Ba8RhPd2 (C2/m, monoclinic)
functional: r2SCAN+rVV10
plasma frequency ω_p: 1.28 eV
square root of the mean-square Fermi velocity: 2.32 ×10⁵ m/s
resistivity–mean free path product (ρλ): 75.1 ×10⁻¹⁶ Ω m²
plasma frequency along the direction where it is lowest: 1.03 eV
largest principal plasma frequency: 1.54 eV
product of bulk resistivity and mean free path (ρ_0λ) along the optimal axis: 55.0 ×10⁻¹⁶ Ω m²

Ba3BiIr2O9 (C2/c), 193Ir Mössbauer spectrum
functional: r²SCAN
Ir quadrupole splitting: 5.05 mm/s
EFG V_zz (Ir): 30.7 ×10²¹ V/m²
iridium electric field gradient (EFG) asymmetry parameter: 0.64